Compound; Symmetry; System; Theory; Result
Nb2ReZn; P4/mmm; -; BLYP; "elastic constant C13 152.2 GPa; elastic constant C33 149.9 GPa; elastic constant C44 73.02 GPa; Poisson's ratio (Hill average) 0.371; longitudinal speed of sound in a polycrystal 4.564 km/s; transverse speed of sound in a polycrystal 2.069 km/s"
CaZn3SeTe3; R3m; at 6 GPa; optB86b-vdW; calculated smallest direct gap 1.619 eV
Ba3Zr2PbO9; P-3m1; -; HSE06; calculated smallest direct gap 4.678 eV
Be2SSe; P-4m2, no. 115; +1% biaxial strain in the (100) plane; r2SCAN; "energy relative to the unstrained cell 1.883 meV/atom; mean in-plane stress, positive in tension 1.977 GPa"